DFT results

NbVO₅ [Cc], neutral O vacancy (Vac_{O}) (site 1 of 5), 28-atom cell, from the pure elements
functional: DFT (PBE)
remark: doubtful
defect formation energy: 3.56 eV